Within r2SCAN-D4//ωB97X-D3(BJ), gas-phase formation of the bare Ni⁺ ion via e⁻ + Ni(CO) → Ni⁺ + CO + 2e⁻ (remark: not checked against measurements) is found to have a thermochemical threshold E_th(0 K) of 10.31 eV. Within ωB97M-V//ωB97X-D3(BJ), gas-phase formation of the bare Hf⁺ ion via e⁻ + Hf(NCO) → Hf⁺ + NCO + 2e⁻ (remark: not checked against measurements; spin-contaminated; an atom's spin-orbit lowering may be too small) is found to have a thermochemical threshold E_th(0 K) of 11.69 eV. Within ωB97M-V//ωB97X-D3(BJ), the gas-phase dissociative electron attachment e⁻ + Co(allyl)(CO)2 → Co(CO)2⁻ + allyl (remark: not checked against measurements; the double hybrid and the other functionals disagree; a ground state's spin is unsure; spin-contaminated) is found to have a thermochemical threshold E_th(0 K) of 1.69 eV. Within ωB97M-V//ωB97X-D3(BJ), the gas-phase ion-pair formation e⁻ + WF5(SMe) → WF5⁻ + SMe⁺ + e⁻ (remark: not checked against measurements) is found to have a thermochemical threshold E_th(0 K) of 8.98 eV. Within ωB97M-V//ωB97X-D3(BJ), the gas-phase dissociative ionization e⁻ + InMe(SiMe3) → InMe + SiMe3⁺ + 2 e⁻ (remark: not checked against measurements) is found to have a thermochemical threshold E_th(0 K) of 7.18 eV. Within ωB97M-V//ωB97X-D3(BJ), the gas-phase ion-pair formation e⁻ + ScCl3(CO) → ScCl3⁻ + CO⁺ + e⁻ (remark: not checked against measurements) is found to have a thermochemical threshold E_th(0 K) of 12.93 eV. Within CCSD(T)//ωB97X-D3(BJ), the gas-phase ion-pair formation e⁻ + GaMe(OSiH3) → GaMe⁺ + SiH3O⁻ + e⁻ (remark: not checked against measurements) is found to have a thermochemical threshold E_th(0 K) of 7.82 eV. Within ωB97M-V//ωB97X-D3(BJ), the process C4H2(g) + e⁻ → CHCCC(g) + H⁺(g) + 2e⁻ (parent molecule: butadiyne) is found to have a thermochemical threshold E_th(0 K) of 18.97 eV. the gas-phase dissociative ionization e⁻ + SiF(OH)3 → Si(OH)3⁺ + F + 2 e⁻ was studied in CCSD(T)//ωB97X-D3(BJ) (remark: not checked against measurements), where its thermochemical threshold E_th(0 K) equals 13.80 eV. Within PBE0-D3(BJ)//ωB97X-D3(BJ), the gas-phase dissociative electron attachment e⁻ + Hf(OMe)4(PH3) → Hf(OMe)3(PH3)⁻ (as loosely held pieces) + OCH3 (remark: not checked against measurements) is found to have a thermochemical threshold E_th(0 K) of 4.52 eV. the gas-phase dissociative electron attachment e⁻ + HMe-amd → CH3NC(CH3)NH⁻ + CH3 (parent molecule: N,N'-dimethylacetamidine) was studied in ωB97M-V//ωB97X-D3(BJ) (remark: not checked against measurements), where its thermochemical threshold E_th(0 K) equals 1.47 eV. Within B2GP-PLYP-D3(BJ)//ωB97X-D3(BJ), the process SnCl2(NH2)(g) + e⁻ → SnCl(NH2)(g) + Cl⁺(g) + 2e⁻ (remark: not checked against measurements) is found to have a thermochemical threshold E_th(0 K) of 14.72 eV.